| compound | symmetry | system | functional | remark | ⁵³Cr quadrupole coupling constant [MHz] |
|---|---|---|---|---|---|
| MgO | Fm-3m | Cr on Mg's site, charge +1, spin 3/2, about Oh symmetry, nucleus: Cr with 6 O at 2.02 Å, part of the defect and with the most spin | PBEsol on HSE06 geometries | not checked against measurements | 0.00 |